Computed values

According to HSE06, F-on-N substitution close to the Al$_{2}$O$_{3}$/GaN(0001) heterointerface (0.4 Å from the Al$_{2}$O$_{3}$/Ga-face GaN(0001) interface (interface 1), on the GaN side) (remark: one site in one model; a metastable level; this method missed its lab check) has a thermodynamic charge transition level ε(+2/+1) referenced to the GaN valence band maximum of 2.59 eV.